Computed values

| compound | space group | case | functional | volume [Å³/atom] |
|---|---|---|---|---|
| Ti₂ZrHfO₈ | C2/m | biaxially strained by +1% in the (100) plane | SevenNet-0+D3(BJ) (machine-learned potential) | 12 |